We ran HSE on Pb_Zn in ZnO (charge +1, spin 1/2, about C3v symmetry, nucleus: Zn with 4 O at 1.95 to 2.01 Å, 3.31 Å from the atom with the most spin, mean of 3 alike) (remark: the isotropic part lacks core polarization) and found that its principal component of A(⁶⁷Zn) with the smallest absolute value is -2.02 MHz, its ⁶⁷Zn HFC tensor eigenvalue of intermediate magnitude is -2.97 MHz and its ⁶⁷Zn principal hyperfine coupling constant (largest in magnitude) is -2.99 MHz.